Computed values

| compound | space group | system | functional | remark | result |
|---|---|---|---|---|---|
| Ru(0001), with a full layer of H in fcc hollows | - | N atom (in C12H31MoN4, which has no bond to the surface; bonded to 2 C and Mo) of reacted Mo(NtBu)2(NMe2)2 (turned into C12H31MoN4 (with H from the slab, with no bond to the surface)), coverage 0.63 per nm² | RPBE ΔSCF on r²SCAN+rVV10 geometries | its lab check passed, but had no case like this; other products may be lower; a charge-transfer final state, so the main line may lie higher | core-level N 1s binding energy (from the Fermi level, calibrated to one measured line) 398.80 eV |
| bare GaP(110) | - | etch step NF3(g) → F (on 1 Ga) + NF2 (on 1 P) (NF3 breaking its N-F bond), 1.25 nm² cell | r²SCAN+rVV10 | - | F-N distance at the transition state (a bond that the reaction breaks) 1.58 Å; lower bound on the transition state's imaginary frequency 229 cm-1 |
| iridium (111) surface, bare before adsorption, with 23.6 × 10¹⁴ O atoms/cm² adsorbed | - | lateral cell area of 0.76 nm² | r²SCAN+rVV10 | a rebuilt layer, which a real surface needn't reach; r2SCAN+rVV10's magnetism here may be an artefact; this method missed its lab check on level shifts | work function 5.86 eV; change in work function from the unmodified surface 0.21 eV |
| reconstructed clean m-HfO2(001) surface, subsequently with O exchanged for 2 F (5.7 per nm²) | - | recoil ejection of HfF4 from the surface, Hf at z_top − 1.69 Å (z_top = highest atom), HfF4 kicked as one unit along the outward normal with its shared ligands, bonded to the surface via 3 Hf-O and 3 F-Hf, A = 1.06 nm², T = 0 K, 11.91 eV recoil, single trajectory | r²SCAN molecular dynamics | may be off, as the trajectory didn't conserve energy well | kinetic energy of the HfF4 along the normal (at 209.25 fs) 1.36 eV |
| beta-Ga2O3 | - | oxygen divacancy (V(O)–V(O)), charge +1, spin 1/2, on the O site with 3 Ga at a mean 1.91 Å and the O site with 3 Ga at a mean 1.87 Å, about C1 symmetry, nucleus: Ga with 2 O at 1.90 to 1.92 Å and 1 Ga at 2.56 Å, with the most spin | DD-PBE0 on HSE06 geometries | this charge is never the stable one; the isotropic part lacks core polarization | isotropic ⁶⁹Ga hyperfine coupling a 309 MHz; axial ⁶⁹Ga hyperfine coupling b (A∥ = a + 2b) 67.8 MHz |
| short-circuited Mo(110)/ZrO2(001)/Mo(110) capacitor with a polar Pca2_1 film | - | 8 cation planes thick, bcc Mo strained to fit the film, abrupt single-domain model, polarization counted from cubic fluorite, with 1/2 F added for each outermost cation at its top interface, polarized toward the top interface, planes counted from the interface that the polarization points away from | r²SCAN+rVV10 | not checked against measurements | density of states at the Fermi level in cation plane 1 0.079 per eV per cation; density of states at the Fermi level in cation plane 2 0.0046 per eV per cation; density of states at the Fermi level in cation plane 3 0.00024 per eV per cation; density of states at the Fermi level in cation plane 4 2.2e-05 per eV per cation; density of states at the Fermi level in cation plane 5 3.1e-05 per eV per cation; density of states at the Fermi level in cation plane 6 0.00037 per eV per cation |
| gaseous BCl3(OMe2) | - | name: trichloro(dimethyl ether)boron | binary-encounter-Bethe (BEB) theory on Hartree-Fock orbitals with an ωB97M-V threshold | this method missed its lab check | peak total electron-impact ionization cross section 17.8 Å² |
| H-covered InN(0001) surface | - | reaction GaCl(g) + H* → GaHCl* (insertion in a surface bond) at a surface In atom, θ_H = 0.75 ML, cell area 1.30 nm² | r²SCAN+rVV10 | - | Bader charge of the reacting In atom at the transition state 1.40 e; Bader charge of the reacting H atom at the transition state -0.33 e; Bader charge of the reacting Ga atom at the transition state 0.76 e |
| wurtzite GaN | P63mc | Cd-Mn pair (Cd(Ga)–Mn(Ga)), charge -1, spin 2, about Cs symmetry, nucleus: Ga with 4 N at 1.90 to 1.96 Å, 3.2 Å from the atom with the most spin, mean of 2 alike | PBEsol on HSE06 geometries | - | quadrupole coupling eQVzz/h of ⁶⁹Ga -9.23 MHz; net spin on the atom (in its Voronoi cell) 0.018 electrons |
| gaseous Rh(SiH3)(CO)4 | - | name: tetracarbonyl(silyl)rhodium | G0W0@ωB97X-D3(BJ)//ωB97X-D3(BJ) | not checked against measurements | binding energy of occupied level 1 (counted from the highest, with levels of like energy grouped) 8.9 eV; binding energy of occupied level 2 (counted from the highest, with levels of like energy grouped) 10.1 eV; binding energy of occupied level 3 (counted from the highest, with levels of like energy grouped) 10.8 eV; binding energy of occupied level 4 (counted from the highest, with levels of like energy grouped) 12.4 eV; binding energy of occupied level 5 (counted from the highest, with levels of like energy grouped) 15.7 eV; binding energy of occupied level 6 (counted from the highest, with levels of like energy grouped) 16.1 eV |
| rutile TiO2 | - | Na dopant on a Ti site (Na(Ti)) | hybrid DFT (HSE06) | - | distance from the Na atom to its nearest neighbour, O (charge -1) 2.13 Å; displacement of the Na atom from the lattice site (charge -1) 0.21 Å |
| polar Pca2₁ phase of HfO2 with 3.12 cat.% Al and H on 1.56% of anion sites | - | stress-free, single Hf31AlO63H special quasirandom structure, collective polarization reversal through the Pbcm intermediate with oxygen crossing the cation planes | DFT-PBEsol | the same calculation in r2SCAN+rVV10 missed its lab check; real films switch at far lower fields | intrinsic coercive field from the path's steepest slope (forward) 19.1 MV/cm; intrinsic coercive field from the path's steepest slope (backward) 16.2 MV/cm |
| adsorbate-free Ta(110) | - | surface Ta atom (bonded to 10 Ta, and to N of the adsorbate; 0.1 Å above the adsorbate-free surface's top heavy atom) beside intact adsorbed aniline, adsorption density 0.81 nm⁻² | r²SCAN+rVV10 | - | shortest bond length Ta-Ta 2.76 Å; longest bond length Ta-Ta 3.44 Å; bond length Ta-N (to the adsorbate) 2.31 Å |
| amorphous Ga-Zn-O with Ga:Zn = 5:1 | - | O atom (bonded to 1 Ga and 2 Zn at 1.80 to 1.95 Å), no defects, quench #5 | DFT (r2SCAN) | such values missed their lab check; a learned potential made the glass | quadrupole coupling C_Q of ¹⁷O 5.31 MHz; field-gradient asymmetry η 0.55 |
| β-Si3N4(0001) covered with NH2 (6.0 nm⁻²) and NH (6.0 nm⁻²) | - | band of the free N-H stretch of hydrogen-bonded NH2 bonded to Si (one mode per cell) at the reacting site after the step N-HfCl2(NH2)* + NH3 → N-HfCl(NH2)2* + HCl (earlier: HfCl4 binds at N-H and loses Cl as HCl, then NH3 replaces the grafted group's Cl with NH2, releasing HCl), lateral cell size 1.5 nm² | r²SCAN+rVV10 | the product may have lower forms | mean length of the stretching bonds 1.012 Å; Cartesian force constant between the bond's two atoms (along the bond) 41.6 eV/Å² |
| clean Si(001)-2×1 | - | band of the rock of GeH2 bonded to two Ge (mixed with the wag of H bonded to Ge and Si; one mode per cell) at the reacting site after the step Ge2H6(g) → Ge2H5* + H* (at the two atoms of one dimer (bare Ge and bare Ge)), 2.4 nm² cell | r²SCAN+rVV10 | not checked against measurements; the product may have lower forms | infrared intensity (per cell, field normal to the surface) 0.8 km/mol |
| gaseous SiHCl2Br | - | name: bromodichlorosilane | G0W0@ωB97X-D3(BJ)//ωB97X-D3(BJ) | - | binding energy of occupied level 7 (counted from the highest, with levels of like energy grouped) 18.3 eV |
| the aqueous cleavage of the Si-As bond of SiH2(OH)-AsH2 (a cluster model of arsenic-doped silicon) by water (helped by NH3) | - | 3 further explicit waters, etchant at 1 mol/L, associative path | r²SCAN-D4/SMD//B3LYP-D4 | this method missed its lab check | Gibbs energy barrier at 25 °C (largest rise from the reactants or any minimum reached first) 43.8 kJ/mol; log10 of the Eyring rate per bond in s⁻¹ (25 °C, 1 mol/L of etchant) 5.1 |
| W(CH3)6 adsorbed on Si-terminated tetragonal WSi2(112) precovered with 4.8 I per nm² | - | 1.24 nm² cell | optB88-vdW//rev-vdW-DF2 | the same calculation in rev-vdW-DF2 missed its lab check on clean surfaces | adsorption energy (negative if bound) -0.52 eV; change in adsorption energy from the clean surface (positive if weaker) 0.21 eV |
| AlN(10-10) fully covered with Al-OH and N-H groups (one OH per top Al, one H per top N) | - | surface O atom (bonded to Al, and to Hf of the adsorbate; level with the adsorbate-free surface's top heavy atom) beside reacted Hf(NMe2)4 (split into C6H18HfN3 (on O) and C2H7N (with H from the slab, with no bond to the surface)), adsorption density 1.08 nm⁻² | HSE06 ΔSCF on r²SCAN+rVV10 geometries | its lab check passed, but had no case like this; the surface is metastable, as it has a lower form; other products may be lower | core-level O 1s binding energy (from the vacuum level of the adsorbate-free surface, calibrated to one measured line) 534.03 eV |
| Si–Si cleavage through NH3-assisted water attack on SiF3-SiH3 (a molecular model of silicon) in aqueous solution | - | 1 M etchant, 3 more waters treated explicitly, associative channel | DLPNO-CCSD(T)/CBS//B3LYP-D4 plus ωB97M-V/SMD solvation | this method missed its lab check | Gibbs energy of the reactant complex relative to the separated reactants (25 °C) 32.6 kJ/mol; Gibbs energy of the first transition state relative to the separated reactants (Si-O forms and 2 H transfers, 25 °C) 38.4 kJ/mol; Gibbs energy of the first intermediate relative to the separated reactants (adduct, 25 °C) -19.2 kJ/mol; Gibbs energy of the second transition state relative to the separated reactants (Si-Si breaks, 25 °C) 56.2 kJ/mol; Gibbs energy of the second intermediate relative to the separated reactants (with the bond broken and a new group on the center, 25 °C) 40.4 kJ/mol; Gibbs energy of the third transition state relative to the separated reactants (2 H transfers, 25 °C) 45.7 kJ/mol |
| CuAu-I ordered InGaAs2 | P-4m2 | Si on Ga's site next to Zn on Ga's site, In and Ga in alternate (001) planes (the real alloy is mostly random), charge 0 | DFT (r2SCAN) | such values missed their lab check; one k-point can split like atoms by about 0.3 eV | initial-state As 3d binding-energy shift from the perfect crystal (one atom 1.3 Å from the defect's centre) 0.04 eV; initial-state As 3d binding-energy shift from the perfect crystal (mean over 2 atoms 3.2 Å from the defect's centre, the lower in value of 2 sorts there) -0.29 eV; initial-state As 3d binding-energy shift from the perfect crystal (mean over 2 atoms 3.2 Å from the defect's centre, the higher in value of 2 sorts there) 0.30 eV; initial-state As 3d binding-energy shift from the perfect crystal (one atom 4.3 Å from the defect's centre, the lower in value of 2 sorts there) -0.31 eV; initial-state As 3d binding-energy shift from the perfect crystal (one atom 4.3 Å from the defect's centre, the higher in value of 2 sorts there) 0.34 eV |
| substitutional nitrogen impurity (N_O) in low-density (4.75 g cm⁻³) amorphous InGaZnO4 | - | - | HISS | a learned potential made the glass; not checked against measurements, and a related check on crystals missed | standard deviation over sites of the transition level (+1/-1) 0.24 eV |
| HfO2/SiO2 on Si0.75Ge0.25(001) strained to Si | - | O atom (bonded to 2 Si at 1.66 Å with an angle of 162°; 3.0 Å from the defect's centre; 2.7 Å into the amorphous SiO2 from the SiO2/HfO2 interface nearest the channel's lower face) at a Si dangling bond (backed by two Ge and one Si) with added OH (charge 0; 0.3 Å into the amorphous SiO2 from the Si0.75Ge0.25/SiO2 interface at the channel's lower face) in a stack | PBEsol ΔSCF on HSE06 geometries | atoms' shifts narrowly missed their lab check; one small model of the interface; the alloy is an ordered stand-in | core-level O 1s binding-energy shift (relative to the mean line inside the amorphous SiO2 on the channel's upper face without the defect) 0.30 eV; initial-state part of the O 1s shift (relative to the mean line inside the amorphous SiO2 on the channel's upper face without the defect) 0.53 eV; final-state (screening) part of the O 1s shift (relative to the mean line inside the amorphous SiO2 on the channel's upper face without the defect) -0.23 eV |
| Bi3SbTe6 | R-3m | As interstitial (As(i)), alloy with an ordered atomic arrangement | r²SCAN+rVV10 with HSE06 band edges | a lower state may be missing; unreliable, as a larger cell changes the relaxation energy greatly; this method missed its lab check on levels | relaxation energy (hole capture at charge -1) 0.06 eV |
| N vacancy plus H close to the interface between Al2O3 and the (0001) face of GaN | - | 1.5 Å deep in GaN, interface 1, Ga-face (0001) GaN/Al2O3 | hybrid DFT (HSE06) | one site in one model; the defect moves or rebonds away from this site; includes a wider rearrangement of the stack; not checked against measurements | binding energy (positive if bound) relative to a free H atom (charge +1 before and after) 0.28 eV |
| Al:ZrO2 (polar Pca2_1, 12.5% cation substitution, dopants clustered on adjacent sites, compensating vacancies on 3.12% of O sites) | - | fully relaxed (zero stress), Zr28Al4O62 supercell, single ferroelectric domain, Voigt axes 1 ∥ long lattice vector and 3 ∥ P counted from fluorite | DFT-PBEsol | not checked against measurements | piezoelectric constant e33 -2.26 C/m²; piezoelectric constant e31 -1.65 C/m²; piezoelectric constant e32 -2.32 C/m²; piezoelectric constant e15 -0.14 C/m²; piezoelectric constant e24 0.52 C/m² |
| hydrogen transfer to the surface (SiHCl3* → SiCl3* + H*) on Si-terminated NbSi2(10-12) with an initial Si adatom density of 13.7 nm⁻² | - | simulation cell of 1.53 nm² in the surface plane | rev-vdW-DF2 | this method missed its lab check on clean surfaces' barriers; the layer has a lower arrangement that the search missed; the surface itself rearranges | activation barrier from the adsorbed reactant 0.61 eV; energy of the transition state relative to the gas-phase reactant 0.12 eV |
| InP | F-43m | substitutional Ge on the In site at the In-core 30° Shockley partial, Burgers vector 1/6⟨112⟩, line along ⟨110⟩, glide plane (111), core structure: glide set, with its core atoms paired along the line, one defect per 16.7 Å of line | dielectric-dependent r²SCAN hybrid on r²SCAN geometries | the same calculation in r2SCAN missed its lab check in Si; includes the potential of a charged line, which depends on the cell | binding energy to the dislocation (positive if they attract, charge +1) 0.96 eV |
| gaseous LuBr2 | - | name: lutetium dibromide | binary-encounter-Bethe (BEB) theory on G0W0 levels//ωB97X-D3(BJ) | not checked against measurements | electron-impact ionization rate coefficient (Maxwellian electrons, kT = 2 eV) 7.8e-16 m³/s; electron-impact ionization rate coefficient (Maxwellian electrons, kT = 3 eV) 5e-15 m³/s; electron-impact ionization rate coefficient (Maxwellian electrons, kT = 5 eV) 2.7e-14 m³/s; electron-impact ionization rate coefficient (Maxwellian electrons, kT = 10 eV) 1.2e-13 m³/s |
| elementary step NH3(ads) + F(ads) → NH2(ads) + HF(ads) on C54-TiSi2(131) (Si/Ti termination, axes a < b < c) | - | - | rev-vdW-DF2 | this method missed its lab check | activation barrier from the separately adsorbed reactants 1.87 eV |
| addition of H⁺ and Br⁻ to neutral [NbO(OH)3(H2O)2] in water to form [NbOBr(OH)2(H2O)2] with elimination of H2O | - | - | ωB97M-V/SMD//B3LYP-D4 with no outer waters and a literature proton hydration energy | not checked against measurements, and ωB97M-V/SMD's mean absolute error on binding constants is 9.3 log units | log10 of the equilibrium constant at 25 °C 2.8; standard Gibbs energy of reaction at 25 °C -15.9 kJ/mol |